Cl1 F1 K1 (space group I4/mmm); BLYP; ΔE_f: -1.9 eV atom⁻¹